Simulation summary

rhombohedral Cd1 Mg1 S3 Zn1 (space group R3m), under uniaxial strain of -2% in the [11-20] direction
functional: r2SCAN
minimum optical phonon frequency ω_min at the Γ point (imaginary modes negative): 43.58 1/cm
orientationally averaged electronic relative permittivity ε_r,∞: 4.823
orientationally averaged refractive index in the long-wavelength limit: 2.196

tetragonal As1 Cs1 Mg4 P2 (space group P4/mmm)
functional: PBEsol+D3(BJ)
average volume per atom: 24 Å³ per atom

rhombohedral Hf1 La1 P2 (space group R-3m)
functional: PET-MAD-S 1.6 (machine-learned potential)
bulk modulus K: 98 GPa

rhombohedral Ga1 O3 Sc1 (space group R-3c)
functional: HSE06
minimum optical phonon frequency ω_min at the Γ point (imaginary modes negative): -247.7 1/cm

rhombohedral H4 Se1 Y2 (space group R-3m)
functional: HSEsol
computed band gap E_g: 1.7 eV

hexagonal Mo1 Nb1 Si1 (space group P-62m)
functional: r2SCAN
ρ_ab (phonon-limited, 300 K): 88.66 μΩ-cm
300 K lattice-scattering resistivity along c: 40.84 μΩ-cm
electron-phonon coupling strength λ: 0.316
conduction-electron mean free path at 300 K: 5.226 nm

tetragonal Cl1 Cs1 F1 (space group I4/mmm)
functional: LDA
remark: doubtful
hole effective mass (harmonic mean over directions): 3.544 m_e

AgInSe2O8 (space group C2/m)
functional: r2SCAN
average volume per atom: 15 Å³ per atom